Calculated properties

Calculations on cubic Ag3Bi in Pm-3m with r2SCAN meta-GGA yield an average DOS within approximately ±0.2 eV of the Fermi level of 0.277 states/eV per atom and an average v_F of 11.40 10⁵ m/s.